Computed values

According to r2SCAN+rVV10, the (0001) facet of Cs3TlI4 in R-3m has a surface energy of 0.22 J/m².